1. Cu6InP3 in Pmm2: r2SCAN+rVV10 formation energy -0.07 eV/atom
2. hexagonal Mn2B5 in P6_3/mmc, No. 194, (21-30) face, non-spin-polarized: DFT (r2SCAN) work function 4.55 eV
3. monoclinic Ga2N in P2_1, No. 4: DFT (r2SCAN) formation energy -0.40 eV/atom
4. monoclinic Si3As5 in C2/m, No. 12, non-spin-polarized: r2SCAN+rVV10 formation energy -0.09 eV/atom